* bare W(110) versus amorphous SiO2 with 4.1 OH per nm², initial uptake of tetrakis(ethylmethylamido)hafnium after the inhibitor acetic acid (100 Pa; a full layer wherever it stays), precursor at 10 Pa: transition-state theory on rev-vdW-DF2//r²SCAN+rVV10 (no better than guessing on published processes) (remark: this method missed its lab check on sticking probabilities; first steps on ideal surfaces, not a film's selectivity; one patch of a glass that a learned potential made; the slab has a lower form; this approach missed its lab check on selectivity; uptake on SiO2 is rough; uptake on W(110) is rough) log10(R_W(110)/R_SiO$_2$) for uptake at 150 °C -41.4